{"compound": "TaSbO5", "space_group": "Pm", "system": "biaxial ε_∥ = +1.6%, (100) plane", "method": "HSE06@PBE", "calculated smallest direct gap [eV]": 3.610}